Computed values

NbWS2Se2 [P3m1] / r2SCAN meta-GGA / density of states within about 0.4 eV of the Fermi level: 0.363 states/eV per atom
Sr2Ag3AlSn4 [P-4m2] / HSEsol / density of states within about 0.4 eV of the Fermi level: 0.224 states/eV per atom